DFT results

With HSE06 hybrid DFT, we obtain for SrVAsO₆ (space group P312, no. 149) a K_0 of 118 GPa.
With DFT (PBEsol), we obtain for Nb₃Ru₄Cu (space group I4/mmm, no. 139) (-3.6% biaxial strain in the (001) plane, other dimensions held) a density of states within about 0.2 eV of the Fermi energy of 0.333 states/eV per atom, an E(ε) − E(0) of 73.62 meV atom⁻¹ and an average in-plane stress (tensile positive) of -24.03 GPa.
Calculations on TiSn (space group P6₃/mmc, no. 194) with DFT (PBEsol) yield a density of states within about 0.2 eV of the Fermi energy of 0.729 states/eV per atom and a Fermi velocity averaged over the Fermi surface of 2.750 10⁵ m/s.
Calculations on SrYRu2Si2 (space group P4mm) with PET-OMat-S (machine-learned potential) yield a K_0 of 50 GPa.
With HSE06 hybrid DFT, we obtain for BaMnZnF₆ (space group P312, no. 149) a net spin moment of 0.56 μB/atom.
Calculations on Ga₄NPSbAs (space group I4̄, no. 82) with HSE06 hybrid DFT yield a calculated band-gap energy of 1.38 eV.
With MACE-MPA-0 (machine-learned potential), we obtain for In₄Al₃As₂Sb₅ (space group R3m, no. 160) (remark: without LO-TO splitting) a highest optical phonon frequency at Γ of 309 cm⁻¹.
Calculations on TiAlSi (space group Cmcm) (on the lattice of TiGaSi) with r2SCAN meta-GGA yield a bulk resistivity at room temperature of 23.8 μΩ-cm.
Calculations on MgTiPt₂ (space group P4/mmm, no. 123) with r2SCAN+D3(BJ)-ATM yield a density of states within about 0.2 eV of the Fermi energy of 0.366 states/eV per atom, a near-E_F spin polarization of 28.16 % and a highest spin magnetic moment among all atomic sites of 0.554 μ_B.
Calculations on Zr₃WSSe₇ (space group Pm, no. 6) with r2SCAN+rVV10 yield a volumetric mass density of 6.040 g/cc, a mean nearest-neighbor separation of 2.599 Å, a unit-cell edge length a of 6.226 Å, a lattice parameter b of 3.560 Å, a lattice parameter c of 12.93 Å and a conventional unit cell angle β of 90.28 deg.
Calculations on LaSc₃ (space group P6̄m2, no. 187) with r2SCAN meta-GGA yield a density of states within about 0.2 eV of the Fermi energy of 1.574 states/eV per atom, a Fermi velocity averaged over the Fermi surface of 2.180 10⁵ m/s, a direction-averaged Drude plasma frequency of 3.073 eV, a basal-plane Drude plasma energy ħω_p of 3.105 eV, a c-axis Drude plasma frequency of 3.007 eV and a direction-averaged ρλ of 14.99 10⁻¹⁶ Ω m².
With r2SCAN+SOC, we obtain for MgSn (space group Pm3̄m, no. 221) an average volume per atom of 23.8 Å^3/atom.